First-principles data

- scandium aluminum nitride Sc₂AlN₃ (P3̄m1, trigonal), -1.6% uniaxial strain parallel to [0001]: CHGNet 0.3.0+D3(BJ) (machine-learned potential) lowest optical phonon at the zone centre (negative if imaginary) 120.3 cm⁻¹
- scandium nitride (Fm3̄m, cubic), with the lattice vectors of InN: SCAN calculated band gap 0.53 eV; vs experiment: unstrained ScN (Fm-3m): band gap = 0.9 eV